Ge(110) surface with each topmost Ge atom bonded to one H atom, etch step (*Ge)(*GeH)2GeH + H(g) → (*GeH)2GeH2 + *Ge• (H• breaking the Ge-Ge back bond), in-plane cell area of 1.36 nm² / r2SCAN+rVV10 (remark: its k-points omit Γ, so the gap may be too wide) / highest occupied level of the slab relative to the vacuum level before reaction: -4.97 eV / E$_{LUMO}$ − E$_{vac}$ of the slab before reaction: -2.84 eV
Si(110) surface with each topmost Si atom bonded to one H atom, etch step (*Si)(*SiH)SiF2 + H2O(g) → (*SiH)SiF2(OH) + *SiH (H2O breaking the Si-Si back bond; once the site has reacted with 1 HF), in-plane cell area of 1.25 nm² / r2SCAN+rVV10 (remark: its k-points omit Γ, so the gap may be too wide) / highest occupied level of the slab relative to the vacuum level before reaction: -5.50 eV / E$_{LUMO}$ − E$_{vac}$ of the slab before reaction: -3.45 eV
(101)-oriented α-cristobalite SiO$_2$ with 4.9 single surface silanol groups per square nanometer, etch step (*O)Si(OH)3 + HCOOH(g) → *OH + Si(OCHO)(OH)3(g) (HCOOH breaking the last Si-O back bond; once the site has reacted with 2 H2O), in-plane cell area of 1.63 nm² / r2SCAN+rVV10 / highest occupied level of the slab relative to the vacuum level before reaction: -8.26 eV / E$_{LUMO}$ − E$_{vac}$ of the slab before reaction: -1.62 eV / change Δp in the outward component of the cell's electric dipole moment from the starting surface to the activated complex: -0.07 e Å
(0001) surface of β-Si$_3$N$_4$ terminated by NH$_2$ (6.0 nm⁻²) and NH (6.0 nm⁻²), etch step (*N)2(*NH)Si(SH) + HF(g) + H2O(g) → (*N)2(*NH)SiF + H2O(g) + H2S(g) (HF replacing SH, with H2O as the proton's relay), in-plane cell area of 1.50 nm² / r2SCAN+rVV10 / top of the slab's occupied states relative to vacuum at the end of the step, with any evolved gas removed: -4.42 eV / E$_{LUMO}$ − E$_{vac}$ of the slab (after the step, any gaseous product desorbed): -0.57 eV / dipole moment change Δμ$_z$ per cell (z pointing out of the surface, after minus before the step, any volatile product removed): 0.11 e Å